First-principles data

Task: estimate the DFT (PBE) result for Cu2NiIr (Pmm2).
Answer: density of states within about 0.2 eV of the Fermi energy 1.201 states/eV per atom, average band velocity magnitude at E_F 2.414 10⁵ m/s, Drude plasma energy ħω_p averaged over directions 4.776 eV and direction-averaged resistivity scaling figure of merit (ρ_0λ) 7.801 10⁻¹⁶ Ω m²